Simulation summary

Q: What does r2SCAN molecular dynamics give for one impact of a neutral 35 eV Ar atom on pristine W(110) (incident along the surface normal, impact point 0.1 Å from the centre of the widest gap among the topmost atoms, path 1.57 Å from one top W and 1.73 Å from another top W, substrate at 0 K) (remark: one trajectory, not a mean)?
A: The kinetic energy of the remaining atoms at the end of the simulation (703 fs) is 6.22 eV, the final ΔE_pot (t = 703 fs) is 6.73 eV and the energy transferred to the surrounding solid, modelled by damping, over the full 703 fs trajectory is 15.73 eV.

Q: What does r2SCAN molecular dynamics give for one impact of a neutral 50 eV Ar atom on dimerized Si(100) (2×1) with a single Br chemisorbed on every dimer atom (incident at 55° from the normal, on a line that passes 1.80 Å from Br 2.1 Å above the top and 1.84 Å from Br 2.1 Å above the top, slab at 0 K) (remark: one trajectory, not a mean)?
A: The kinetic energy of the remaining atoms at the end of the simulation (698 fs) is 8.59 eV, the final ΔE_pot (t = 698 fs) is 7.69 eV and the energy transferred to the surrounding solid, modelled by damping, over the full 698 fs trajectory is 19.62 eV.

Q: What does r2SCAN molecular dynamics give for one impact of a neutral 5 eV H atom on rearranged amorphous Si₃N₄ with F and NH (incident along the surface normal, on a trajectory passing 1.77 Å from the H atom 0.7 Å above the top and 1.30 Å from the N atom at the top, substrate at 0 K) (remark: the error in the total energy is over a tenth of the energy lost; one trajectory, not a mean; a learned potential made the glass)?
A: The kinetic energy of the remaining atoms at the end of the simulation (99 fs) is 0.29 eV, the final ΔE_pot (t = 99 fs) is 0.29 eV and the energy transferred to the surrounding solid, modelled by damping, over the full 99 fs trajectory is 0.02 eV.